Calculated properties

zinc-blende indium monophosphide, hydrogen-for-phosphorus substitution, neutral, off-site H, vacancy–interstitial-like, defect concentration 1×10²⁰ cm⁻³ by PBEsol (partly with r2SCAN force constants) + T-matrix and Boltzmann transport (remark: the same calculation in r2SCAN missed its lab check) → mean phonon-defect scattering rate from the mass change alone (0.5 THz) 0.0039 ns⁻¹, mean phonon-defect scattering rate from the mass change alone (1 THz) 0.078 ns⁻¹, mean phonon-defect scattering rate from the mass change alone (1.5 THz) 0.73 ns⁻¹, mean phonon-defect scattering rate from the mass change alone (2 THz) 3.3 ns⁻¹, mean phonon-defect scattering rate from the mass change alone (3 THz) 0.54 ns⁻¹
IGZO (R3m, no. 160), tantalum-for-gallium substitution, ordered structure, +2 charge state, defect concentration 1×10²⁰ cm⁻³, electron-phonon scattering neglected by r2SCAN + T-matrix and Boltzmann transport (remark: this method missed its lab check on dopants that give free carriers; the real, disordered material conducts heat much less well) → mean phonon-defect scattering rate from the mass change alone (0.5 THz) 0.015 ns⁻¹, mean phonon-defect scattering rate from the mass change alone (1 THz) 0.26 ns⁻¹, mean phonon-defect scattering rate from the mass change alone (1.5 THz) 1.7 ns⁻¹, mean phonon-defect scattering rate from the mass change alone (2 THz) 6.7 ns⁻¹, mean phonon-defect scattering rate from the mass change alone (3 THz) 15 ns⁻¹, mean phonon-defect scattering rate from the mass change alone (4 THz) 45 ns⁻¹
diamond cubic elemental silicon, substitutional hafnium, 1×10²⁰ cm⁻³ neutral defects, Hf displaced from the lattice site after relaxation by r2SCAN + T-matrix and Boltzmann transport (remark: this method missed its lab check) → mean phonon-defect scattering rate from the mass change alone (1 THz) 1.0 ns⁻¹, mean phonon-defect scattering rate from the mass change alone (1.5 THz) 8.6 ns⁻¹, mean phonon-defect scattering rate from the mass change alone (2 THz) 81 ns⁻¹, mean phonon-defect scattering rate from the mass change alone (3 THz) 190 ns⁻¹, mean phonon-defect scattering rate from the mass change alone (4 THz) 79 ns⁻¹, mean phonon-defect scattering rate from the mass change alone (6 THz) 72 ns⁻¹
zincite (zinc monoxide), calcium-for-zinc substitution, with 1 × 10²⁰ cm⁻³ of charge-neutral defects by r2SCAN + T-matrix and Boltzmann transport (remark: this method missed its lab check; the longest shear waves are probably too slow) → mean phonon-defect scattering rate from the mass change alone (0.5 THz) 0.0018 ns⁻¹, mean phonon-defect scattering rate from the mass change alone (1 THz) 0.027 ns⁻¹
4H-carborundum (P6₃mc, no. 186), niobium-for-carbon substitution, 4H phase, Nb displaced from the quasi-cubic C site on relaxation, +2 charge state with 1 unpaired spin, 1×10²⁰ defects per cm³, without phonon-electron scattering by PBEsol (partly with r2SCAN force constants) + T-matrix and Boltzmann transport (remark: the same calculation in r2SCAN missed its lab check on dopants that give free carriers; leaves out scattering by the defect's spin or reorientation; from a small supercell, whose images affect the defect strongly) → mean phonon-defect scattering rate from the mass change alone (2 THz) 0.85 ns⁻¹, mean phonon-defect scattering rate from the mass change alone (3 THz) 6.2 ns⁻¹, mean phonon-defect scattering rate from the mass change alone (4 THz) 38 ns⁻¹, mean phonon-defect scattering rate from the mass change alone (6 THz) 310 ns⁻¹, mean phonon-defect scattering rate from the mass change alone (8 THz) 78 ns⁻¹, mean phonon-defect scattering rate from the mass change alone (12 THz) 72 ns⁻¹
zinc-blende gallium monoarsenide, strontium-for-gallium substitution, 1×10²⁰ cm⁻³ defects in the -1 charge state, Sr displaced from the lattice site on relaxation, without phonon–carrier scattering by HSE06 (partly with r2SCAN force constants) + T-matrix and Boltzmann transport (remark: the same calculation in r2SCAN missed its lab check on dopants that give free carriers; from a small supercell, whose images affect the defect strongly) → mean phonon-defect scattering rate from the mass change alone (0.5 THz) 0.00070 ns⁻¹, mean phonon-defect scattering rate from the mass change alone (1 THz) 0.014 ns⁻¹, mean phonon-defect scattering rate from the mass change alone (1.5 THz) 0.12 ns⁻¹, mean phonon-defect scattering rate from the mass change alone (2 THz) 1.2 ns⁻¹, mean phonon-defect scattering rate from the mass change alone (3 THz) 2.3 ns⁻¹, mean phonon-defect scattering rate from the mass change alone (4 THz) 0.37 ns⁻¹
wurtzite aluminium nitride, tantalum-for-aluminum substitution, 1×10^20 uncharged defects per cm³, each with 2 unpaired electrons by HSE06 (partly with r2SCAN force constants) + T-matrix and Boltzmann transport (remark: the same calculation in r2SCAN missed its lab check; leaves out scattering by the defect's spin or reorientation) → mean phonon-defect scattering rate from the mass change alone (2 THz) 7.0 ns⁻¹, mean phonon-defect scattering rate from the mass change alone (3 THz) 120 ns⁻¹, mean phonon-defect scattering rate from the mass change alone (4 THz) 540 ns⁻¹, mean phonon-defect scattering rate from the mass change alone (6 THz) 88 ns⁻¹, mean phonon-defect scattering rate from the mass change alone (8 THz) 58 ns⁻¹, mean phonon-defect scattering rate from the mass change alone (12 THz) 76 ns⁻¹
BN (F-43m), C on N's site, charge -1, no free-carrier scattering, 1e20 defects/cm³ by PBEsol (partly with r2SCAN force constants) + T-matrix and Boltzmann transport (remark: the same calculation in r2SCAN missed its lab check on dopants that give free carriers) → mean phonon-defect scattering rate from the mass change alone (3 THz) 0.00058 ns⁻¹, mean phonon-defect scattering rate from the mass change alone (4 THz) 0.0019 ns⁻¹, mean phonon-defect scattering rate from the mass change alone (6 THz) 0.010 ns⁻¹, mean phonon-defect scattering rate from the mass change alone (8 THz) 0.034 ns⁻¹, mean phonon-defect scattering rate from the mass change alone (12 THz) 0.21 ns⁻¹, mean phonon-defect scattering rate from the mass change alone (16 THz) 0.99 ns⁻¹
3C-gallium monophosphide, yttrium-for-gallium substitution, with 1 × 10²⁰ cm⁻³ of charge-neutral defects by r2SCAN + T-matrix and Boltzmann transport (remark: this method missed its lab check) → mean phonon-defect scattering rate from the mass change alone (0.5 THz) 0.00070 ns⁻¹, mean phonon-defect scattering rate from the mass change alone (1 THz) 0.013 ns⁻¹, mean phonon-defect scattering rate from the mass change alone (1.5 THz) 0.091 ns⁻¹, mean phonon-defect scattering rate from the mass change alone (2 THz) 0.50 ns⁻¹, mean phonon-defect scattering rate from the mass change alone (3 THz) 7.7 ns⁻¹
MgO (Fm-3m), Zn on Mg's site, neutral, 1e20 defects/cm³ by r2SCAN + T-matrix and Boltzmann transport (remark: this method missed its lab check) → mean phonon-defect scattering rate from the mass change alone (2 THz) 0.31 ns⁻¹, mean phonon-defect scattering rate from the mass change alone (3 THz) 2.3 ns⁻¹, mean phonon-defect scattering rate from the mass change alone (4 THz) 14 ns⁻¹, mean phonon-defect scattering rate from the mass change alone (6 THz) 180 ns⁻¹, mean phonon-defect scattering rate from the mass change alone (8 THz) 38 ns⁻¹, mean phonon-defect scattering rate from the mass change alone (12 THz) 18 ns⁻¹
alpha-aluminium oxide, zirconium-for-aluminum substitution, defects of charge +1 at 1 × 10²⁰ cm⁻³, no scattering by free electrons or holes by r2SCAN + T-matrix and Boltzmann transport (remark: this method missed its lab check on dopants that give free carriers) → mean phonon-defect scattering rate from the mass change alone (2 THz) 0.50 ns⁻¹, mean phonon-defect scattering rate from the mass change alone (3 THz) 3.7 ns⁻¹, mean phonon-defect scattering rate from the mass change alone (4 THz) 23 ns⁻¹, mean phonon-defect scattering rate from the mass change alone (6 THz) 210 ns⁻¹, mean phonon-defect scattering rate from the mass change alone (8 THz) 85 ns⁻¹, mean phonon-defect scattering rate from the mass change alone (12 THz) 42 ns⁻¹
zinc-blende AlAs (F-43m), Zn on Al's site, charge -1, no free-carrier scattering, 1e20 defects/cm³ by r2SCAN + T-matrix and Boltzmann transport (remark: this method missed its lab check on dopants that give free carriers) → mean phonon-defect scattering rate from the mass change alone (0.5 THz) 0.0042 ns⁻¹, mean phonon-defect scattering rate from the mass change alone (1 THz) 0.081 ns⁻¹, mean phonon-defect scattering rate from the mass change alone (1.5 THz) 0.58 ns⁻¹, mean phonon-defect scattering rate from the mass change alone (2 THz) 3.5 ns⁻¹, mean phonon-defect scattering rate from the mass change alone (3 THz) 20 ns⁻¹, mean phonon-defect scattering rate from the mass change alone (4 THz) 12 ns⁻¹